Computed values

Within detailed balance with unit sticking on rev-vdW-DF2, CH3CHCH2 adsorbed on Mo/N-terminated β-Mo2N(001) (remark: this method missed its lab check on binding energies) is found to have a log10 k$_{des}$ (s⁻¹) at 200 °C of 1.8, a log10 k$_{des}$ (s⁻¹) at 300 °C of 4.7 and a log10 k$_{des}$ (s⁻¹) at 400 °C of 6.6. Within detailed balance with unit sticking on RPBE//rev-vdW-DF2, MoCp2Cl2 adsorbed on Mo(110) (remark: the same calculation in rev-vdW-DF2 missed its lab check on binding energies; some starts fell apart, so it may be short-lived) is found to have a log10 k$_{des}$ (s⁻¹) at 200 °C of 6.5, a log10 k$_{des}$ (s⁻¹) at 300 °C of 8.5 and a log10 k$_{des}$ (s⁻¹) at 400 °C of 9.8. Within detailed balance with unit sticking on RPBE//rev-vdW-DF2, adsorbed Al(CH$_{2}$CHCH$_{2}$)I$_{2}$ on Al/Rh-terminated RhAl(110) (remark: the same calculation in rev-vdW-DF2 missed its lab check on binding energies; some starts fell apart, so it may be short-lived) is found to have a log10 k$_{des}$ (s⁻¹) at 200 °C of 0.6, a log10 k$_{des}$ (s⁻¹) at 300 °C of 3.8 and a log10 k$_{des}$ (s⁻¹) at 400 °C of 6.0. Ru(0001) with adsorbed AlF$_{3}$ was studied in detailed balance with unit sticking on RPBE//rev-vdW-DF2 (remark: the same calculation in rev-vdW-DF2 missed its lab check on binding energies), where its log10 k$_{des}$ (s⁻¹) at 200 °C equals 8.3, its log10 k$_{des}$ (s⁻¹) at 300 °C equals 9.7 and its log10 k$_{des}$ (s⁻¹) at 400 °C equals 10.6.